Calculated properties

rhombohedral K₂Li₂SrP₂ [#166] by PBEsol+D3(BJ) (remark: doubtful: it includes the strain energy of another functional's geometry) → formation energy -0.65 eV per atom
cobaltite (cobalt arsenic sulfide) by r2SCAN → formation energy -0.50 eV per atom
monoclinic Ga₄Al₂N₄SbP [#8] by HSE06 → formation energy -0.34 eV per atom
monoclinic Zn₃SeS₂ [#9] by PBEsol → formation energy -0.77 eV per atom
monoclinic K₂CuF₂Br₂ [#12] by r2SCAN+rVV10 → formation energy -2.05 eV per atom
tetragonal LaRu₂Cu₂C [#123] by PBEsol → formation energy -0.07 eV per atom
orthorhombic Ta₄NiPd₅ [#65] by r2SCAN → formation energy -0.27 eV per atom
tetragonal LuZnGa₂ [#123] by r2SCAN → formation energy -0.48 eV per atom
zircon-type yttrium vanadate by r2SCAN+rVV10 (remark: doubtful: it includes the strain energy of another functional's geometry) → formation energy -3.35 eV per atom
cubic IrRe₃ [#221] by SevenNet-0 (machine-learned potential) → formation energy -0.12 eV per atom
orthorhombic TaTiSi₄ [#38] by r2SCAN → formation energy -0.41 eV per atom
ZnGa7 [Fm-3m] by HSE06 → formation energy 0.06 eV per atom
hexagonal ZrAuIn [#194] by r2SCAN+rVV10 → formation energy -0.51 eV per atom
hexagonal Ti₂Si₃ [#194] by r2SCAN → formation energy -0.40 eV per atom
ZrCuSn [P-6m2] by rev-vdW-DF2 → formation energy -0.37 eV per atom
rhombohedral Sc₂SnAs [#166] by PBEsol → formation energy -1.01 eV per atom
orthorhombic Ta₅Pt [#65] by optB88-vdW (remark: doubtful: it includes the strain energy of another functional's geometry) → formation energy -0.23 eV per atom
cubic Y₃Zr [#221] by SOGGA → formation energy 0.11 eV per atom
Zn2Sn2Sb3P [C2] by optB88-vdW (remark: doubtful: it includes the strain energy of another functional's geometry) → formation energy -0.07 eV per atom
tetragonal BaMg₆In₂ [#123] by HSE06 → formation energy -0.19 eV per atom
rhombohedral Cd₄HgSSe₄ [#160] by r2SCAN → formation energy -0.67 eV per atom
tetragonal Sr₃CaCl₈ [#139] by SOGGA → formation energy -2.47 eV per atom
rhombohedral Ge₃Pb₆C [#160] by rev-vdW-DF2 (remark: doubtful: it includes the strain energy of another functional's geometry) → formation energy 0.62 eV per atom
orthorhombic Ga₅N₄Sb [#44] by PBEsol → formation energy -0.26 eV per atom
hexagonal Nb₄Cu₃ [#191] by HSE06 → formation energy 0.08 eV per atom
triclinic copper(II) orthovanadate (Cu₃V₂O₈) [#2] by HSE06 → formation energy -1.65 eV per atom
monoclinic Sr₂Sc₂O₅ [#12] by RPA@r2SCAN → formation energy -3.42 eV per atom
orthorhombic Hg₃S₂Se [#44] by r2SCAN → formation energy -0.23 eV per atom
trigonal CoNiCuGa₂ [#156] by LAK → formation energy 0.00 eV per atom
ZrTaAg [P4/nmm] by SCAN → formation energy -0.09 eV per atom
LaLiAuAg [R3m] by r2SCAN → formation energy -0.40 eV per atom
cubic Hf₃SiC [#221] by LDA → formation energy -0.46 eV per atom